crystal  space group  case  theory  calculated widest DOS gap near the Fermi level EF [eV]  calculated energy gap between occupied and unoccupied states [eV]
rhombohedral In7Te10  R32  lead replacing tellurium (site 4 of 5), substitution level 1/20  GW (G0W0 from r2SCAN)  1.593  1.593